Computed values

| Compound | Space group | System | Theory | Remark | Substitution energy E_sub [eV] |
|---|---|---|---|---|---|
| ordered Cd₀.₅Zn₀.₅Se₀.₅Te₀.₅ | Pm | P dopant on a Te site (next to 1 Cd and 3 Zn), 1/8 substitution | hybrid DFT (HSE06) | doubtful: it includes the strain energy of another functional's geometry | 2.01 |
| ferroelectric NbLiO₃ | R3c | Ge dopant on a Li site, 1/8 substitution | vdW-DF-cx | doubtful: it includes the strain energy of another functional's geometry | 3.89 |
| GeBi₄Te₇ | P3̄m1 | Sb dopant on a Bi site (site 2 of 2), 1/12 substitution | PET-MAD-S 1.6 (machine-learned potential) | doubtful: it includes the strain energy of another functional's geometry | 0.32 |
| Au₃Ni₃Te₈ | R3̄m | Cu dopant on an Au site (6-fold site), 1/6 substitution | PET-MAD-S 1.6 (machine-learned potential) | - | -0.04 |